First-principles data

crystal  space group  functional  net magnetization [μ_B/atom]
Co4Ti3Ni  Im-3m  optB88-vdW  0.0
Ta2Ti3C2N3  P-6m2  HSE06  0.2